Computed values

| formula | case | method | remark | electron affinity (EA) [eV] |
|---|---|---|---|---|
| InSbSiTe₄ | free-standing 2D crystal | LDA | doubtful | 4.58 |